Compound, Space group, Case, Functional, Remark, Result, experiment
Ni3In, Pm-3m, +2.4% uniaxial strain along [001], HSE, -, minimum optical phonon frequency ω_min at the Γ point (imaginary modes negative) 140.1 1/cm, -
CaCuGeSi2, I4mm, -, GGA-PBEsol, -, minimum optical phonon frequency ω_min at the Γ point (imaginary modes negative) 99.15 1/cm; phonon-limited in-plane resistivity ρ_ab at 300 K 12.28 uOhm cm; c-axis electron-phonon resistivity at 300 K 53.82 uOhm cm; λ 0.420; electronic mean free path ℓ at 300 K 11.20 nm, -
MnAl5, P-62m, +1% biaxial strain parallel to (0001), r²SCAN, -, minimum optical phonon frequency ω_min at the Γ point (imaginary modes negative) 182.4 1/cm, -
Sr2CAs2ClBr, Cm, [010] axis strained uniaxially by -1.5%, HSE, -, minimum optical phonon frequency ω_min at the Γ point (imaginary modes negative) 36.96 1/cm, -
Ti3TeO5, P31m, -, r²SCAN+D3(BJ)-ATM, -, minimum optical phonon frequency ω_min at the Γ point (imaginary modes negative) 90.38 1/cm; mean clamped-ion dielectric constant 6.003; isotropically averaged refractive index n(λ → ∞) 2.450, -
Mg3BeSeTe3, Pmm2, -, r²SCAN, -, minimum optical phonon frequency ω_min at the Γ point (imaginary modes negative) 54.49 1/cm, -
NbRuFe4, F-43m, -, r²SCAN, -, minimum optical phonon frequency ω_min at the Γ point (imaginary modes negative) 143.1 1/cm, -
Au3SF2, Immm, [100] axis strained uniaxially by +1.6%, HSE06+D3(BJ), -, minimum optical phonon frequency ω_min at the Γ point (imaginary modes negative) -97.87 1/cm, -
carbon, Fd-3m, under +3% shear between [110] and [001], GGA-PBEsol, -, minimum optical phonon frequency ω_min at the Γ point (imaginary modes negative) 1267 1/cm; mean phonon thermal conductivity κ_ph at a temperature of 300 K 2295 W/mK; mean κ_lat of the monoisotopic crystal at T = 300 K 3169 W/mK, "unstrained C (diamond, Fd-3m): thermal conductivity = 2000 W/(m K) (293 K)"
ZrGe, Cmcm, on the lattice of ZrSi, r²SCAN, -, minimum optical phonon frequency ω_min at the Γ point (imaginary modes negative) 113.0 1/cm, -
HfSi2GeSe8, Cmm2, -, MACE-MPA-0 (machine-learned potential), -, minimum optical phonon frequency ω_min at the Γ point (imaginary modes negative) -102.9 1/cm, -
MoIrZn, P4mm, -, GGA-PBEsol, -, minimum optical phonon frequency ω_min at the Γ point (imaginary modes negative) 80.24 1/cm; phonon-limited in-plane resistivity ρ_ab at 300 K 13.39 uOhm cm; c-axis electron-phonon resistivity at 300 K 30.18 uOhm cm; λ 0.456; electronic mean free path ℓ at 300 K 9.552 nm, -
Ga2Al2N3As, Pmm2, -, SevenNet-l3i5 (machine-learned potential), doubtful: it relaxed to a cell whose proportions differ from the given one's by over 8%, minimum optical phonon frequency ω_min at the Γ point (imaginary modes negative) 85.47 1/cm, -
Hf2V3Pt, R-3m, [0001] axis strained uniaxially by -0.75%, GGA-PBEsol, -, minimum optical phonon frequency ω_min at the Γ point (imaginary modes negative) 114.6 1/cm, -
VMoSi2C4, P3m1, -, GGA-PBEsol, -, minimum optical phonon frequency ω_min at the Γ point (imaginary modes negative) 97.11 1/cm, -
BaCu2GeS4, P3121, -0.8% biaxial strain parallel to (0001), r²SCAN, -, minimum optical phonon frequency ω_min at the Γ point (imaginary modes negative) 48.90 1/cm; mean clamped-ion dielectric constant 7.023; isotropically averaged refractive index n(λ → ∞) 2.650, -